Simulation summary

formula; system; functional; remark; result
O-vacancy defect near the SiO2/Si(001) interface, structure 2; 1.4 Å into the amorphous SiO2 from interface 1, total charge 0, reaction: Si-Si + H2O → Si-OH + H-Si; DFT (r2SCAN); "one path at one site in one model; the reactants have a lower arrangement; not checked against measurements"; E_IS relative to neutral site + H2O(g) -0.14 eV
regular Si-O bond near the interface of orthorhombic Hf0.5Zr0.5O2(100) on amorphous SiO2; 0.6 Å into the amorphous SiO2 from interface 1, total charge 0, reaction: among the atoms of Si-O + H2O, a step that breaks Hf-O, Hf-O and O-H and forms Hf-O and O-H; HISS; "one path at one site in one model; not checked against measurements"; "E_IS relative to neutral site + H2O(g) -0.95 eV; final-state energy, E_FS, with the bare neutral site and H2O in the gas phase as the energy zero 0.58 eV"
oxygen vacancy (V_O) close to the interface between amorphous SiO2 and amorphous InGaZnO4 (model 2); 1.8 Å into the amorphous SiO2 from interface 1, total charge 0, reaction: Si-Si + H2O → Si-OH + H-Si; hybrid DFT (HSE06); "one path at one site in one model; the bonds that change differ from those named; may include a change elsewhere in the stack; not checked against measurements"; "E_IS relative to neutral site + H2O(g) -0.28 eV; final-state energy, E_FS, with the bare neutral site and H2O in the gas phase as the energy zero -2.46 eV"
intact Zn–O bond near the amorphous HfO2/amorphous InGaZn4O7 interface; 0.2 Å into the amorphous HfO2 from interface 1, total charge 0, reaction: among the atoms of Zn-O + H2O, a step that breaks O-Hf and O-H and forms Ga-O, Zn-O, Zn-O, O-Hf and O-H; RPBE; "one path at one site in one model; not checked against measurements"; E_IS relative to neutral site + H2O(g) 0.72 eV
normal Si-Si bond near the interface between SiO2 and Si0.75Ge0.25(001) strained to the Si lattice constant; 1.6 Å into the Si0.75Ge0.25 from interface 1, total charge 0, reaction: among the atoms of Si-Si + H2O, a step that breaks Si-Si and O-H and forms Si-O, Si-H and Si-O; r2SCAN+rVV10; "one path at one site in one model; not checked against measurements"; "E_IS relative to neutral site + H2O(g) -0.48 eV; final-state energy, E_FS, with the bare neutral site and H2O in the gas phase as the energy zero -0.22 eV"